Calculated properties

Cu2 Sc1 Y1 [Fm-3m, #225]
functional: GGA-PBEsol
remark: without LO-TO splitting
highest phonon wavenumber at q = 0 (without LO–TO splitting): 202 1/cm

Al5 Cu4 Ni1 [P4/mmm, #123]
functional: PET-OMat-S (machine-learned potential)
remark: without LO-TO splitting
highest phonon wavenumber at q = 0 (without LO–TO splitting): 335 1/cm